crystal	space group	theory	ΔH_f [eV atom⁻¹]
CuSc3N	No. 63	r²SCAN	-0.9
Y2NiRh	P21/m	r²SCAN	-0.6
C17H18O3	No. 2	r²SCAN+rVV10	-0.2
quadruple perovskite Mn4Cu3EuO12	-	r²SCAN+U	-1.8